Simulation summary

film of BaWO4(001) (I4_1/a) on Si(100) (Fd-3m); r2SCAN+rVV10 with HSE06 band edges; valence offset (film less substrate): -4.52 eV; conduction offset (film less substrate): 0.580 eV
ZrSe2 on BiI3; r2SCAN+rVV10 with HSE06 band edges; electron barrier from the lower sheet into the upper: -0.256 eV
Si3N4(0001) (P6_3/m)/BN(0001) (P6_3/mmc) stack, fit 2; r2SCAN+rVV10; work of separation: 0.308 J/m²; shortest distance across: 1.62 Å; interface dipole: 0.467 eV
β-Al0.75Ga1.25O3/β-AlIn0.25Ga0.75O3 on β-Ga2O3(−201); a dielectric-dependent hybrid+SOC (remark: this method failed a lab check: barrier for holes); hole barrier from the first layer into the second: -0.0589 eV
Y2BiO2(103) (I4/mmm)/TiSi2(111) (Fddd) stack; r2SCAN+rVV10; work of separation: 1.08 J/m²; shortest distance across: 1.72 Å; contact potential: -0.558 eV
AgScO2(0001) (R-3m)/6H SiC(0001)B stack; r2SCAN+rVV10; work of separation: 2.91 J/m²; shortest distance across: 1.68 Å; interface dipole: -3.15 eV
film of NaI(100) (Fm-3m) on Ca4Sb2O(001) (I4/mmm); r2SCAN+rVV10 with HSE06 band edges; valence offset (film less substrate): -2.16 eV; conduction offset (film less substrate): 0.942 eV
ZnCl2(010) (Pna2_1)/InP(110) (F-43m) stack; r2SCAN+rVV10; work of separation: 0.724 J/m²; shortest distance across: 2.28 Å; interface dipole: 1.06 eV